{"compound": "NHNH* on O-precovered Ru(0001), 11.8 O nm⁻²", "system": "lateral cell area: 1.02 nm²", "method": "optB88-vdW//rev-vdW-DF2", "remark": "the same calculation in rev-vdW-DF2 missed its lab check on clean surfaces", "binding energy to the surface (negative if bound) [eV]": -1.36, "adsorption energy penalty vs. the clean surface (positive = weaker binding) [eV]": 1.14}
{"compound": "LaF3(0001)", "system": "reaction La* + F* + HBr(g) → LaBr* + HF(g) at a top La atom (originally bonded to 9 F), 1.33 nm² cell", "method": "r2SCAN+rVV10", "remark": "not checked against measurements", "reaction energy ΔE for taking up the ligand [eV]": -0.23}
{"compound": "freestanding (110)-oriented film of rocksalt MgO (Fm-3m, 10 cation layers thick)", "system": "3 adsorbed H2O per face in a 2×2 cell (50 Å²)", "method": "r2SCAN+rVV10", "remark": "not checked against measurements; sensitive to the arrangement of H; the k-mesh can miss a band edge", "ionization energy of the surface with the higher vacuum level [eV]": 5.51, "ionisation energy on the lower-vacuum-level side [eV]": 5.37, "EEA on the high-vacuum-level side of the film [eV]": 1.33, "depth of the conduction band minimum below the lower of the two surface vacuum levels [eV]": 1.18, "calculated energy band gap (counting any surface states) [eV]": 4.19}
{"compound": "SiF3-F in water", "system": "before reaction begins at the bond denoted by the dash", "method": "ωB97M-V/SMD//B3LYP-D4", "Si-F Wiberg bond order (bond to the leaving group)": 0.68, "IAO partial charge of the central Si [e]": 2.23, "IAO partial charge of the leaving fluorine atom [e]": -0.56, "highest occupied molecular orbital (HOMO) energy [eV]": -15.224, "lowest unoccupied molecular orbital (LUMO) energy (state may be diffuse) [eV]": 0.583}
{"compound": "InGaZnO4 in a low-density amorphous state at 5.53 g/cm³", "system": "O atom (bonded to 1 In, 1 Ga and 1 Zn at 1.83 to 2.10 Å), quenched sample no. 6, free of defects", "method": "LAK on r2SCAN geometries", "remark": "such values missed their lab check; a learned potential made the glass", "¹⁷O quadrupole coupling constant (C_Q) [MHz]": 4.68}
{"compound": "gas-phase DEA reaction SF2Cl + e⁻ → SF2⁻ + Cl", "method": "CCSD(T)//ωB97X-D3(BJ)", "remark": "not checked against measurements", "reaction threshold energy from thermochemistry at 0 K [eV]": -0.51}
{"compound": "gas-phase ion-pair formation e⁻ + SnMe3(dmp) → SnMe2(dmp)⁺ + CH3⁻ + e⁻", "system": "dmp: 3-dimethylaminopropyl", "method": "B2GP-PLYP-D3(BJ)//ωB97X-D3(BJ)", "remark": "not checked against measurements", "reaction threshold energy from thermochemistry at 0 K [eV]": 7.25}
{"compound": "Sc/Ta co-substituted ZrO2 (monoclinic, P21/c) with cation fractions of 6.25% and 6.25%, respectively", "system": "zero external stress, random alloy modelled by one Zr28Sc2Ta2O64 SQS", "method": "HSE06 on r2SCAN+rVV10 geometries", "remark": "not checked against measurements", "calculated energy band gap (counting any defect levels) [eV]": 5.09}
{"compound": "Mo3Si film grown by thermal ALD from sequential MoF5 and SiH4 exposures, in that order, on Si-terminated Mo3Si(110)", "system": "doses: 10 Pa for 2 s then 100 Pa for 10 s, with 5 s purges", "method": "a mean-field microkinetic model on r2SCAN+rVV10//rev-vdW-DF2 (worse than guessing on published processes)", "remark": "this model missed its lab check; growth from the precursor alone may be false; some by-products' volatility is assumed; saturation is unsure, as dense layers rebuild the surface; self-limited growth, off the film's composition; the amount may depend on the film's assumed reach; the outcome rests on a by-product's vapour pressure, which is very unsure", "net areal density of Mo atoms added per cycle at 200 °C [atoms/nm²]": 17, "net areal density of Si atoms added per cycle at 200 °C [atoms/nm²]": 34}
{"compound": "amorphous In2O3", "system": "In atom (bonded to 6 O; 3.93 Å from the defect) at interstitial H (charge +1; as a hydroxyl; nearest metals In at 2.5 Å, In at 2.5 Å, In at 2.6 Å, In at 2.7 Å and In at 2.8 Å)", "method": "DFT-r2SCAN", "remark": "not checked against measurements; a learned potential made the glass; without the cell's charged background, about 0.2 eV higher per unit of positive charge; with the core hole its sign may differ", "initial-state contribution to the In 1s binding energy shift from the average over In atoms in the defect-free film [eV]": 0.10, "In 1s BE shift (initial state only, same atom, defective minus pristine) [eV]": 0.04}
{"compound": "gaseous SiBrI3", "system": "name: bromotriiodosilane", "method": "binary-encounter-Bethe (BEB) theory on Hartree-Fock orbitals with an ωB97M-V threshold", "remark": "not checked against measurements", "peak electron-impact TICS [Å²]": 21.5, "electron energy at the peak of the ionisation cross section [eV]": 56}
{"compound": "rutile phase of TiO2", "system": "(110) film clamped to the lattice of WO2, space group Imma", "method": "DFT-PBEsol", "remark": "not checked against measurements", "strain energy with respect to the stress-free structure [meV per formula unit]": 166.8, "avg. in-plane stress (tensile +, compressive −) [GPa]": -8.6, "in-plane film strain due to the basal lattice mismatch (positive if tensile) [%]": 6.46, "strain applied to the film plane via the c lattice parameter (tension positive) [%]": -5.80}